Computed values

single Mo atom adsorbed on Cu(111) by r²SCAN+rVV10 => distance to the nearest Cu atom (at the easiest hop's saddle) 2.53 Å, height above the clean surface's outermost atom (at the easiest hop's saddle) 2.08 Å, Bader charge (at the easiest hop's saddle) 0.40 e, magnitude of its Hirshfeld spin moment (at the easiest hop's saddle) 4.28 μB
gas-phase electron-impact dissociative ionization e + RuO2 → RuO⁺ + O + 2e by ωB97M-V//ωB97X-D3(BJ) (remark: not checked against measurements; unsure, as CCSD(T) disagrees; a ground state's spin is unsure) => thermochemical threshold energy at 0 K 13.56 eV
InGaZnO4 (amorphous, low density, 5.24 g/cm³), Zn atom (neighbours O at 1.81, 1.83 and 2.02 Å; nearest metal Ga at 3.02 Å; 2.45 Å from the defect) at an O vacancy (charge +1; the missing O was bonded to 1 Ga and 3 Zn; nearest metals Ga at 1.8 Å, Zn at 2.5 Å, Zn at 2.5 Å, Zn at 2.7 Å and Zn at 3.7 Å) by HSE06 on r²SCAN geometries (remark: not checked against measurements; a learned potential made the glass; the isotropic part lacks core polarization; this form is never the stable one in HSE06) => isotropic ⁶⁷Zn hyperfine coupling -3.0 MHz, principal ⁶⁷Zn hyperfine value (smallest in size) 0.4 MHz, principal ⁶⁷Zn hyperfine value (middle in size) -3.5 MHz, principal ⁶⁷Zn hyperfine value (largest in size) -6.0 MHz
Si(100)-(2×1), with one H on each dimer atom, after replacing 5.1 H per nm² by I, 1.18 nm² cell by r²SCAN+rVV10 (remark: this method missed its lab check on level shifts) => highest occupied level of the slab's upper half (relative to vacuum) -5.66 eV, lowest unoccupied level of the slab's upper half (relative to vacuum) -4.33 eV
RuAl (Pm-3m), substrate-free layer, 1.04 nm thick, parallel to the (100) plane, 7 atomic layers, Al-terminated on both sides, ordered Cl adlayer of 5.6 atoms/nm² on the top surface by PBEsol on rescaled r²SCAN geometries (remark: this method missed its lab check on elements' work functions) => work function (mean of the top and bottom faces) 4.09 eV
zincblende ZnS (F-43m), complex formed by substitutional O on the S site and a vacant S site, in the most stable geometry along its diffusion pathway by GGA-PBEsol (remark: a rival form or path lies close; not checked against measurements) => relaxation volume (charge 0) -37.3 Å³
the gas-phase ligand exchange MoF6 + SiCl4 → MoClF5 + SiCl3F by PW6B95-D3(BJ)//ωB97X-D3(BJ) (remark: not checked against measurements) => reaction enthalpy at 298 K -27.3 kJ/mol
α-cristobalite SiO2(101) with 4.9 single silanols per nm², C atom (in a molecule with no bond to the surface; bonded to O and Co; one of 2 alike) of intact adsorbed CoCp(CO)2, coverage 0.61 per nm² by HSE06 ΔSCF on r²SCAN+rVV10 geometries (remark: not checked against measurements) => core-level C 1s binding-energy shift (relative to C bonded to O and Co in gaseous CoCp(CO)2) 0.37 eV
4H-SiC (P63mc), interstitial Li by r²SCAN with HSE06 band edges + a hydrogenic model with r²SCAN's band mass (remark: a lower state may be missing; the host's gap may be too narrow) => transition level above valence band (+1/0) 3.09 eV, transition level below conduction band (+1/0) 0.05 eV
hydroxylated monoclinic HfO2(-111), with 2.3 terminal OH and 2.3 bridging OH per nm², C atom (in C2H6HfN; bonded to 3 H and N; one of 2 alike) of the adsorbed product of the step O-H* + (O)2Hf(NMe2)2* → (O)3Hf(NMe2)* + HNMe2 (earlier: Hf(NMe2)4 binds at O-H and loses NMe2 as HNMe2, then the grafted group loses NMe2 as HNMe2 to another O-H), coverage 0.76 per nm² by HSE06 ΔSCF on r²SCAN+rVV10 geometries (remark: not checked against measurements; the product may have lower forms) => core-level C 1s binding-energy shift (relative to C bonded to 3 H and N in gaseous Hf(NMe2)4) -0.51 eV
reaction Rh(acac)(CO)2* → Rh(CH3C(O)CHC(CH2)O)(CO)2* + H* on Rh(111) precovered with 3.8 NH per nm², 1.57 nm² cell, acac: acetylacetonate by r²SCAN+rVV10//rev-vdW-DF2 (remark: the same calculation in rev-vdW-DF2 missed its lab check on clean surfaces' barriers; the slab's lower magnetic state isn't used) => activation barrier from the adsorbed reactant 0.33 eV, energy of the transition state relative to the gas-phase reactant -3.14 eV, energy of the transition state less that on the clean surface, both relative to the gas 0.49 eV
gas-phase reaction NiF⁻ → Ni⁻ + F by ωB97M-V//ωB97X-D3(BJ) (remark: not checked against measurements; a ground state's spin is unsure; an electronic state is unsure) => dissociation energy at 0 K 4.86 eV
CHCHCHCHC adsorbed on Ru(10-11) by rev-vdW-DF2 => net Bader charge on the adsorbate -1.04 e, work function change on adsorption (one adsorbate per 0.93 nm²) -0.74 eV, highest harmonic wavenumber of the adsorbate 3052 cm-1
wurtzite AlN co-doped with Mg (16.7% of cation sites) and Zr (16.7% of cation sites), (0001) growth plane, +3% biaxial strain, one quasi-random Al32Mg8Zr8N48 simulation cell, free of domain walls by r²SCAN (remark: the same calculation in r2SCAN+rVV10 missed its lab check) => piezoelectric constant d33,f of a clamped film (along its normal) 20.37 pm/V
single N-for-O substitution in an amorphous oxide with cation composition In:Ga:Zn = 1:2:1, at the oxygen position bound to zinc at 1.93, 1.94 and 2.01 Å and to gallium at 2.02 Å before defect formation by HSE06 (relaxed in HSE06) (remark: a learned potential made the glass; not checked against measurements, and a related check on crystals missed; one site in one model) => transition level below conduction band (+1/0) 1.00 eV, transition level below conduction band (0/-1) 0.85 eV, transition level above valence band (+1/-1) 1.69 eV, transition level above valence band (+1/0) 1.61 eV, transition level above valence band (0/-1) 1.76 eV
amorphous Ga-Zn-O with Ga:Zn = 5:1, Zn atom (neighbours O at 1.88, 1.92, 1.97 and 2.00 Å; nearest metal Ga at 3.00 Å; 2.52 Å from the defect) at interstitial H (charge +1; as a hydroxyl; nearest metals Ga at 2.5 Å, Ga at 2.5 Å, Zn at 2.5 Å, Zn at 2.5 Å and Ga at 2.6 Å) by HSE06 ΔSCF on r²SCAN geometries (remark: not checked against measurements; a learned potential made the glass; includes a lasting rearrangement of the glass; without the cell's charged background, about 0.2 eV higher per unit of positive charge) => core-level Zn 2p binding-energy shift (relative to its element's mean in the defect-free film) -0.56 eV
gaseous RuO3⁻, anion of: ruthenium trioxide by ωB97M-V//ωB97X-D3(BJ) => ground-state spin multiplicity 2
amorphous oxide with a metal composition of In:Ga:Zn = 4:1:1, Zn atom (bonded to 4 O at 1.89 to 2.13 Å), quenched, defect-free, sample ID 3 by r²SCAN (remark: such values missed their lab check; a learned potential made the glass) => quadrupole coupling C_Q of ⁶⁷Zn 22.9 MHz, field-gradient asymmetry η 0.87
gas-phase dissociative ionization e⁻ + TaF5(NMe3) → TaF5⁺ + NMe3 + 2 e⁻ by PBE0-D3(BJ)//ωB97X-D3(BJ) (remark: not checked against measurements) => thermochemical threshold energy at 0 K 14.59 eV
Ga2O3 with an amorphous structure, O atom (neighbours Ga at 1.78 Å (which has 4 O), Ga at 1.89 Å (4 O), Ga at 1.91 Å (4 O); 2.06 Å from the defect) at an O vacancy (charge +1; the missing O was bonded to 3 Ga; nearest metals Ga at 1.7 Å, Ga at 1.7 Å, Ga at 2.5 Å, Ga at 3.1 Å and Ga at 3.1 Å) by r²SCAN (remark: not checked against measurements; a learned potential made the glass; this form is never the stable one in HSE06) => isotropic ¹⁷O hyperfine coupling -65.0 MHz, principal ¹⁷O hyperfine value (smallest in size) -55.0 MHz, principal ¹⁷O hyperfine value (middle in size) -55.2 MHz, principal ¹⁷O hyperfine value (largest in size) -84.7 MHz
bare Co(0001), reaction Ru(dmbd)(CO)3 → C9H9O3Ru* + H* (by C-H scission; Ru(dmbd)(CO)3 = tricarbonyl(2,3-dimethylbutadiene)ruthenium), 0.84 nm² cell, gas at 10 Pa by transition-state theory on optB88-vdW//r²SCAN+rVV10 (remark: r2SCAN+rVV10 missed its lab check on sticking probabilities; assumes that the H is carried off; crowded by its periodic images; with estimated vibrations) => log10 of the net rate per site in s⁻¹, ignoring competing reactions (150 °C) 4.2, log10 of the net rate per site in s⁻¹, ignoring competing reactions (250 °C) 4.1, log10 of the net rate per site in s⁻¹, ignoring competing reactions (350 °C) 4.1, log10 of the net rate per site in s⁻¹, ignoring competing reactions (450 °C) 4.1
bare Mo(110), reaction Mo(NtBu)2(NMe2)2 → Mo(NtBu)(NMe2)2* + NtBu* (Mo(NtBu)2(NMe2)2 = bis(tert-butylimido)bis(dimethylamido)molybdenum), 1.54 nm² cell by optB88-vdW//r²SCAN+rVV10 (remark: r2SCAN+rVV10 missed its lab check on barriers) => activation barrier (from the adsorbed state) 0.43 eV, transition-state energy (relative to the separated reactants) -4.22 eV
Ti on Hf's site in a stack of orthorhombic Hf0.5Zr0.5O2 between TiN(111) electrodes with 5.6 more O per nm², 3.0 Å from the electrode's outer plane at interface 1, in the orthorhombic Hf0.5Zr0.5O2, at a site bonded to 7 O, 6.3×10¹³ per cm² by r²SCAN (remark: one site in one model; not checked against measurements) => formation energy at the electrode's Fermi level (against hcp Ti and hcp Hf) 0.15 eV
porous organosilicate glass (SiCOH) with two methyl groups to three Si (modelled as Si27C18O45H54), reaction Si-O + H2O → Si-OH + H-O of one molecule with one Si-O bond, at one 1.63 Å bond picked as typical, with the attacked Si bonded to 3 O and 1 C, and the leaving O to 2 Si at an angle of 134° to the bond by PBE0-D3(BJ) on r²SCAN+rVV10 geometries (remark: the same calculation in r2SCAN+rVV10 missed its lab check on reaction energies; the glass is a bond-switching model) => reaction energy (from the free gas and the empty glass, negative if favourable) -0.10 eV
I-adsorbed Ir(111) (θ = 7.9 I/nm², initially adsorbate-free surface), A = 0.76 nm² per surface cell by rev-vdW-DF2//r²SCAN+rVV10 (remark: r2SCAN+rVV10 missed its lab check on level shifts) => work function 4.57 eV, change in work function from the unmodified surface -1.20 eV
amorphous oxide with a metal composition of In:Ga:Zn = 1:1:2, O atom (bonded to 1 In, 1 Ga and 3 Zn; to 1 Ga and 3 Zn without the defect; 3.08 Å from the defect) at an O vacancy (charge +2; the missing O was bonded to 2 Ga and 1 Zn; nearest metals Ga at 1.7 Å, Zn at 1.9 Å, Ga at 1.9 Å, Zn at 3.3 Å and In at 3.3 Å) by LAK on r²SCAN geometries (remark: such values missed their lab check; a learned potential made the glass; the structure isn't a minimum in HSE06; includes a lasting rearrangement of the glass) => quadrupole coupling C_Q of ¹⁷O 1.69 MHz
the gas-phase reaction SiMe3(OtBu) → SiMe2(OtBu) + Me by CCSD(T)//PBE0-D3(BJ) => bond dissociation enthalpy at 298 K 386.3 kJ/mol
Si dangling bond (Ge, O, Si back bonds) near the interface in HfO2/SiO2/Si0.5Ge0.5(001) strained to match Si, 0.7 Å into the Si0.5Ge0.5 from interface 1, the upper (001) face of Si0.5Ge0.5 against SiO2, total charge 0, reaction: Si• + HF → Si-F + H by r²SCAN+rVV10 + transition-state theory with a kT/h prefactor (remark: one path at one site in one model; the released atom ends up bonded, not free; not checked against measurements) => log10 of the zero-point-corrected forward rate per second (at 125 °C) 1.9, log10 of the zero-point-corrected forward rate per second (at 400 °C) 6.7, log10 of the zero-point-corrected reverse rate per second (at 125 °C) -8.6, log10 of the zero-point-corrected reverse rate per second (at 400 °C) 0.4
the gas-phase reaction RuO3 → RuO + O2 by ωB97M(2)//PBE0-D3(BJ) (remark: the same calculation in ωB97M-V missed its lab check on main-group barriers; the saddle lies below the separated products; the products need a change of spin) => activation enthalpy at 298 K (one step) 346.3 kJ/mol
B2H6 adsorbed on bare bixbyite-structured Y2O3(111), adsorbed without dissociation, 0.52/nm² by r²SCAN+rVV10 (remark: at best metastable, as a reacted form is lower in r2SCAN+rVV10) => shortest bond from adsorbate H to surface Y 2.48 Å, largest change in B-H bond length on adsorption 0.028 Å
the gas-phase reaction InH2(NHtBu) → InH + tBuNH2 by r²SCAN-D4//PBE0-D3(BJ) (remark: not checked against measurements) => reaction enthalpy at 298 K 34.1 kJ/mol
gaseous Ta(NH2)2, name: diamidotantalum by binary-encounter-Bethe (BEB) theory on Hartree-Fock orbitals with an ωB97M-V threshold (remark: not checked against measurements; Hartree-Fock's electronic state may differ from DFT's) => peak total electron-impact ionization cross section 11.0 Å², electron energy at the peak of the ionization cross section 66 eV